DFT results

Formula & Symmetry & System & Theory & Remark & Segregation energy to the dislocation with E_F at VBM + 0.57 eV, sign chosen so that positive means attraction [eV] & Segregation energy to the dislocation with E_F at VBM + 1.74 eV, sign chosen so that positive means attraction [eV] \\
\hline
silicon carbide (SiC) & P63mc & S_C at the Si core of the vacancy-type Frank partial, 4H polytype, b = 1/4[0001], line direction ⟨11-20⟩, fault plane (0001), lowest-energy core found, one defect every 12.3 Å along the line & DFT-r2SCAN & this method missed its lab check in Si & 1.79 & 2.64 \\